HSE06 gives a neutral Te vacancy (next to 2 Cd and 2 Hg) in CdHg3Te4 (P-4m2) (32-atom cell) a calculated widest gap near the Fermi level of 0.881 eV and a calculated gap between filled and empty levels of 0.881 eV.
SCAN+rVV10 predicts that orthorhombic Na$_{3}$POS$_{3}$ (Cmc2$_{1}$) has a calculated widest gap near the Fermi level of 3.387 eV and a calculated gap between filled and empty levels of 3.387 eV.